Relaxed structures from a DFT study of As on Ge's site next to Si on Ge's site in GeO2 (P42/mnm)

They can include metastable forms, forms that only their symmetry keeps from distorting, and reference structures, such as a clean host or a free molecule. Many lattices were held, and may come from another functional. Learned potentials proposed many of the starting structures, and made any amorphous part.

A supercell with the defect (1 As, 26 Ge, 56 O and 1 Si atoms, charge -1), relaxed in r2SCAN:
84
Lattice="-4.4116 0 8.6103 -8.8233 -4.4116 0 4.4116 -8.8233 -2.8701" pbc="T T T"
O -5.237 -12.406 -1.471
O 0.849 -9.685 -1.465
O -0.865 -7.963 -1.459
Ge -2.225 -11.046 -1.437
O -3.568 -9.673 -1.433
Ge 2.218 -6.628 -1.429
O 0.854 -5.267 -1.431
O -5.749 -10.158 -0.005
O -1.374 -10.194 -0.013
Ge -4.413 -8.798 -0.001
Ge -0.005 -8.83 -0.033
O -7.441 -7.519 0.027
O -3.085 -7.453 -0.016
O 1.379 -7.468 -0.008
O -5.728 -5.781 0.027
O -1.375 -5.723 -0.017
Si -8.822 -4.413 0.05
Ge -4.408 -4.426 0.009
Ge 0.005 -4.417 0.002
O -3.048 -3.077 0.006
O -1.325 -1.33 0.018
O -0.883 -7.923 1.293
O -5.266 -12.379 1.422
Ge -6.584 -10.999 1.438
O -3.558 -9.677 1.42
O -5.246 -7.943 1.447
Ge -6.627 -6.606 1.44
Ge -2.189 -6.626 1.424
O -3.547 -5.288 1.448
O 0.856 -5.273 1.438
O -7.994 -5.248 1.398
O -5.256 -3.561 1.438
O -0.848 -3.565 1.439
Ge -2.187 -2.196 1.425
O -3.031 -3.099 2.847
O -7.386 -11.806 2.878
O -1.437 -10.252 2.871
O -5.721 -10.128 2.88
Ge -8.823 -8.83 2.876
Ge -4.389 -8.816 2.869
As 0.001 -8.823 2.91
O -7.475 -7.471 2.871
O -3.005 -7.505 2.887
O -1.32 -5.797 2.889
O -5.78 -5.744 2.872
Ge -8.831 -4.426 2.861
Ge -4.397 -4.414 2.874
O -7.482 -3.088 2.871
O -1.325 -1.368 2.856
O -3.528 -0.902 4.163
Ge -6.606 -11.017 4.324
O -7.972 -9.666 4.322
O -3.556 -9.678 4.321
O -9.685 -7.955 4.311
O -5.255 -7.942 4.301
Ge -6.621 -6.611 4.306
Ge -2.173 -6.641 4.343
O -7.993 -5.292 4.306
O -3.547 -5.275 4.308
O -5.262 -3.564 4.301
Ge -6.649 -2.235 4.304
Ge -2.222 -2.2 4.29
O -0.858 -7.953 4.561
O -5.774 -10.168 5.747
Ge -4.414 -8.812 5.731
O -7.472 -7.471 5.738
O -5.772 -5.745 5.739
Ge -8.848 -4.416 5.743
Ge -4.405 -4.409 5.743
O -7.514 -3.108 5.746
O -7.497 -11.911 5.765
Ge -8.834 -8.809 5.751
O -3.095 -7.446 5.762
O -10.23 -5.726 5.753
O -1.379 -5.711 5.768
O -3.087 -3.026 5.754
O -9.685 -7.938 7.174
Ge -11.059 -6.59 7.21
Ge -6.622 -6.609 7.172
O -7.988 -5.282 7.174
O -9.679 -3.556 7.201
O -5.259 -3.55 7.183
Ge -6.627 -2.221 7.188
O -3.551 -0.869 7.428

A supercell with the defect (1 As, 26 Ge, 56 O and 1 Si atoms, charge -1), relaxed in HSE06:
84
Lattice="-4.4116 0 8.6103 -8.8233 -4.4116 0 4.4116 -8.8233 -2.8701" pbc="T T T"
O -5.234 -12.406 -1.468
O 0.846 -9.682 -1.465
O -0.861 -7.965 -1.461
Ge -2.225 -11.045 -1.436
O -3.571 -9.669 -1.434
Ge 2.217 -6.626 -1.429
O 0.849 -5.263 -1.431
O -5.752 -10.158 -0.004
O -1.379 -10.198 -0.014
Ge -4.412 -8.798 -0.002
Ge -0.005 -8.83 -0.033
O -7.439 -7.515 0.027
O -3.082 -7.451 -0.018
O 1.383 -7.463 -0.009
O -5.732 -5.782 0.028
O -1.377 -5.725 -0.018
Ge -4.409 -4.426 0.009
Ge 0.004 -4.416 0.003
O -3.046 -3.073 0.005
O -1.329 -1.333 0.018
Si -8.822 -4.412 0.052
O -0.883 -7.923 1.287
O -5.264 -12.381 1.421
Ge -6.584 -10.998 1.439
O -3.561 -9.675 1.42
O -5.242 -7.944 1.446
Ge -6.625 -6.607 1.44
Ge -2.187 -6.628 1.422
O -3.549 -5.286 1.447
O 0.853 -5.27 1.438
O -7.996 -5.247 1.401
O -5.252 -3.564 1.438
O -0.845 -3.568 1.44
Ge -2.187 -2.195 1.424
O -3.028 -3.097 2.846
O -7.379 -11.798 2.879
O -1.445 -10.26 2.871
O -5.721 -10.126 2.879
Ge -4.39 -8.815 2.869
As 0.001 -8.823 2.912
O -7.471 -7.469 2.871
O -3.003 -7.502 2.888
O -1.323 -5.799 2.889
O -5.781 -5.749 2.872
Ge -8.831 -4.426 2.861
Ge -4.395 -4.415 2.873
Ge -0.001 -4.418 2.877
O -7.481 -3.085 2.871
O -1.327 -1.37 2.855
O -3.529 -0.902 4.157
Ge -6.603 -11.015 4.324
O -7.975 -9.662 4.323
O -3.56 -9.676 4.32
O -9.683 -7.956 4.311
O -5.251 -7.944 4.302
Ge -6.621 -6.611 4.306
Ge -2.172 -6.642 4.344
O -7.996 -5.29 4.305
O -3.55 -5.272 4.309
O -5.26 -3.568 4.3
Ge -6.651 -2.237 4.304
Ge -2.225 -2.198 4.289
O -0.855 -7.953 4.563
O -5.777 -10.17 5.746
Ge -4.413 -8.811 5.731
O -7.469 -7.468 5.738
O -5.775 -5.748 5.739
Ge -8.849 -4.415 5.743
Ge -4.406 -4.408 5.743
O -7.515 -3.109 5.745
O -7.491 -11.906 5.767
Ge -8.836 -8.807 5.751
O -3.09 -7.444 5.762
O -10.233 -5.728 5.753
O -1.381 -5.714 5.769
O -3.085 -3.023 5.754
O -9.682 -7.94 7.174
Ge -11.06 -6.588 7.211
Ge -6.622 -6.609 7.171
O -7.993 -5.28 7.174
O -9.676 -3.557 7.201
O -5.258 -3.553 7.183
Ge -6.629 -2.222 7.187
O -3.552 -0.867 7.43

A supercell with the defect (1 As, 26 Ge, 56 O and 1 Si atoms, charge -1), relaxed in PBEsol:
84
Lattice="-4.4116 0 8.6103 -8.8233 -4.4116 0 4.4116 -8.8233 -2.8701" pbc="T T T"
O -5.233 -12.401 -1.473
O 0.845 -9.688 -1.464
O -0.86 -7.959 -1.457
Ge -2.225 -11.045 -1.437
O -3.572 -9.678 -1.434
Ge 2.218 -6.629 -1.43
O 0.849 -5.272 -1.43
O -5.753 -10.154 -0.005
O -1.379 -10.189 -0.011
Ge -4.413 -8.798 -0.002
Ge -0.005 -8.83 -0.031
O -7.434 -7.524 0.025
O -3.078 -7.457 -0.015
O 1.384 -7.473 -0.006
O -5.731 -5.777 0.026
O -1.379 -5.718 -0.016
Si -8.822 -4.412 0.049
Ge -4.406 -4.424 0.009
Ge 0.005 -4.415 0.002
O -3.042 -3.079 0.006
O -1.326 -1.322 0.016
O -0.874 -7.919 1.304
O -5.261 -12.374 1.422
Ge -6.584 -10.999 1.438
O -3.562 -9.681 1.421
O -5.241 -7.937 1.447
Ge -6.626 -6.606 1.439
Ge -2.19 -6.624 1.425
O -7.998 -5.252 1.396
O -3.552 -5.29 1.448
O 0.85 -5.278 1.439
O -5.251 -3.555 1.437
O -0.843 -3.559 1.439
Ge -2.186 -2.193 1.425
O -3.026 -3.102 2.847
O -7.387 -11.816 2.877
O -1.436 -10.242 2.871
O -5.728 -10.124 2.881
Ge -8.823 -8.829 2.877
Ge -4.39 -8.815 2.87
As 0 -8.823 2.911
O -7.47 -7.475 2.87
O -3 -7.508 2.887
O -1.324 -5.792 2.889
O -5.785 -5.739 2.872
Ge -8.83 -4.426 2.861
Ge -4.397 -4.413 2.873
O -7.477 -3.092 2.869
O -1.329 -1.362 2.857
O -3.535 -0.904 4.174
Ge -6.606 -11.017 4.324
O -7.977 -9.672 4.322
O -3.56 -9.682 4.32
O -9.679 -7.95 4.311
O -5.25 -7.937 4.301
Ge -6.621 -6.611 4.306
Ge -2.175 -6.639 4.342
O -7.998 -5.297 4.306
O -3.552 -5.278 4.307
O -5.256 -3.558 4.302
Ge -6.649 -2.235 4.304
Ge -2.222 -2.202 4.292
O -0.852 -7.949 4.551
O -5.78 -10.164 5.748
Ge -4.415 -8.812 5.731
O -7.466 -7.476 5.738
O -5.777 -5.741 5.739
Ge -8.848 -4.416 5.743
Ge -4.404 -4.41 5.744
O -7.507 -3.111 5.747
O -7.494 -11.917 5.763
Ge -8.834 -8.809 5.751
O -3.092 -7.449 5.761
O -10.234 -5.722 5.752
O -1.386 -5.705 5.767
O -3.082 -3.03 5.754
O -9.678 -7.933 7.173
Ge -11.057 -6.59 7.209
Ge -6.621 -6.609 7.172
O -7.993 -5.287 7.173
O -9.674 -3.551 7.201
O -5.252 -3.544 7.183
Ge -6.626 -2.22 7.188
O -3.557 -0.872 7.418

A supercell with the defect (1 As, 26 Ge, 56 O and 1 Si atoms, charge -1), relaxed in RPBE:
84
Lattice="-4.4116 0 8.6103 -8.8233 -4.4116 0 4.4116 -8.8233 -2.8701" pbc="T T T"
O -5.232 -12.398 -1.477
O 0.845 -9.694 -1.463
O -0.861 -7.956 -1.456
Ge -2.226 -11.047 -1.437
O -3.572 -9.684 -1.434
Ge 2.219 -6.631 -1.43
O 0.849 -5.279 -1.43
O -5.753 -10.152 -0.006
O -1.378 -10.184 -0.011
Ge -4.414 -8.798 -0.001
Ge -0.005 -8.831 -0.028
O -7.432 -7.53 0.025
O -3.078 -7.463 -0.015
O 1.384 -7.481 -0.006
O -5.729 -5.773 0.026
O -1.38 -5.713 -0.015
Si -8.822 -4.412 0.047
Ge -4.404 -4.423 0.009
Ge 0.005 -4.416 0.002
O -3.04 -3.082 0.006
O -1.322 -1.313 0.016
O -0.871 -7.914 1.309
O -5.26 -12.369 1.421
Ge -6.585 -11.001 1.438
O -3.562 -9.686 1.421
O -5.241 -7.933 1.449
Ge -6.627 -6.604 1.438
Ge -2.19 -6.624 1.426
O -7.998 -5.255 1.391
O -3.551 -5.295 1.449
O 0.85 -5.284 1.438
O -0.843 -3.554 1.439
O -5.251 -3.549 1.436
Ge -2.185 -2.191 1.424
O -3.025 -3.106 2.846
O -7.39 -11.825 2.877
O -1.433 -10.232 2.871
O -5.73 -10.122 2.881
Ge -8.824 -8.829 2.876
Ge -4.39 -8.816 2.87
As 0 -8.822 2.912
O -7.471 -7.479 2.869
O -2.999 -7.515 2.888
O -1.323 -5.789 2.89
O -5.786 -5.732 2.871
Ge -8.829 -4.425 2.859
Ge -4.397 -4.412 2.874
O -7.476 -3.097 2.87
O -1.329 -1.357 2.858
O -3.537 -0.909 4.18
Ge -6.609 -11.02 4.324
O -7.977 -9.677 4.322
O -3.561 -9.687 4.321
O -9.679 -7.945 4.311
O -5.251 -7.933 4.301
Ge -6.62 -6.611 4.306
Ge -2.174 -6.64 4.341
O -7.998 -5.302 4.306
O -3.551 -5.284 4.306
O -5.255 -3.552 4.302
Ge -6.647 -2.234 4.305
Ge -2.222 -2.202 4.293
O -0.85 -7.947 4.55
O -5.781 -10.161 5.748
Ge -4.417 -8.814 5.732
O -7.465 -7.482 5.738
O -5.776 -5.736 5.739
Ge -8.848 -4.415 5.742
Ge -4.403 -4.411 5.744
O -7.505 -3.113 5.747
O -7.498 -11.926 5.763
Ge -8.833 -8.809 5.751
O -3.094 -7.453 5.76
O -10.236 -5.715 5.752
O -1.387 -5.7 5.767
O -3.082 -3.034 5.755
O -9.678 -7.928 7.173
Ge -11.057 -6.589 7.208
Ge -6.62 -6.61 7.172
O -7.992 -5.291 7.173
O -9.674 -3.546 7.201
O -5.251 -3.538 7.183
Ge -6.623 -2.217 7.188
O -3.56 -0.875 7.417
